DFT results

Formula & Symmetry & Case & Theory & Remark & Result \\
\hline
Ti8Nb & I4/mmm, tetragonal & (110)-oriented surface, 6.1 Å film & r2SCAN & - & mean distance to the nearest neighbour 2.771 Å; distance between the film's outermost nuclei 3.823 Å; shortest distance between two atoms 2.766 Å \\
CaPtAl4 & P2_1/m, monoclinic & - & BLYP & - & density of states within about 0.4 eV of the Fermi level 0.326 states/eV per atom \\
RbNa2AcI6 & R3 & Sr substituting for Ac, 1 in 4 & r2SCAN & - & net spin moment of the cell 1 μB; largest spin moment on one atom 0.181 μB \\
Cd4Se3Te & Amm2 & Sb substituting for Te, 1 in 4 & MS-PBEl & doubtful: it includes the strain energy of another functional's geometry & substitution energy 1.68 eV \\
Hf3RuPd2 & P4/mmm, tetragonal & - & PBEsol & - & density of states within about 0.2 eV of the Fermi level 0.679 states/eV per atom; shear modulus (Hill average) 51.36 GPa; Young's modulus (Hill average) 140.6 GPa; elastic constant C11 234.2 GPa; elastic constant C12 147.4 GPa; elastic constant C13 149.7 GPa \\
Hf6CN5 & Cmmm & (010) surface, 20.4 Å film & HSE06 & doubtful: it includes the strain energy of another functional's geometry & surface energy 1.43 J/m² \\
Cs2AgAuTe2 & P-6m2 & K substituting for Cs, 1 in 8 & N12 & - & substitution energy 0.17 eV \\
Sr3RuC4 & C2/m & (010) surface, 9.4 Å film & PBEsol & - & density of states within about 0.2 eV of the Fermi level 0.658 states/eV per atom \\
Sc6IrCo5 & Cmmm & (010) surface, 6.6 Å film & PBEsol+DMFT & - & computed band gap 0.00 eV \\
CuBi & - & Sb_{Bi} center (11-fold site) in a sheet, 1 in 16 & optB88-vdW & doubtful & density of states within about 0.4 eV of the Fermi level 0.340 states/eV per atom \\
tetragonal AgInS2 & - & vanadium-on-Ag substitution, 10% V & PBEsol & doubtful: the moment doesn't fit the electron count, so bands are partly filled on this k-mesh & net spin moment of the cell 3.037 μB; largest spin moment on one atom 2.200 μB \\
Sc4FeAl3 & P4/mmm, tetragonal & - & LDA & doubtful: it includes the strain energy of another functional's geometry & energy of formation -0.45 eV per atom \\